Computed values

CoIrGe2 in Pmn2_1, No. 31, uniaxial strain ε = +2% along [010] by PET-MAD-S 1.6 (machine-learned potential) => energy relative to the unstrained cell 4.209 meV/atom, uniaxial stress, positive in tension 4.455 GPa